Calculated properties

With MS2, we obtain for Sc2In2BN5 (space group Cm) (remark: doubtful: it includes the strain energy of another functional's geometry) a formation energy of -0.6 eV/atom.
Calculations on KGdO2 (space group R-3m) with GGA-PBEsol yield a computed energy band gap of 3.1 eV.
Calculations on ordered Cd0.5Zn0.5S0.2Te0.8 (space group Cm) with LDA yield a computed minimum direct band gap of 0.185 eV.
Calculations on WS3 (space group P6/mmm) (under 8 GPa pressure) with r²SCAN yield an average volume per atom of 25 Å^3/atom.